compound	symmetry	system	method	remark	result
In-Ag compound InAg	P4/mmm	-	SevenNet-0 (machine-learned potential)	doubtful: it relaxed to a cell whose proportions differ from the given one's by over 8%	volume 21 Å³ per atom
CdCaGeP<sub>2</sub>	P6<sub>3</sub>mc	(11-20) face, 7.9 Å thin film	PBE	doubtful: it includes the strain energy of another functional's geometry	surface energy 0.7 J/m²
Ru-Ir compound Ru<sub>3</sub>Ir<sub>5</sub>	Amm2	neutral Ru-on-Ir antisite defect (site 3 of 3), 32-atom supercell	r2SCAN	-	density of states within about 0.4 eV of the Fermi level 0.977 states/eV per atom
germanium	-	(111) face, H-terminated 16.3 Å slab	PBE+D3	-	electron affinity 4.2 eV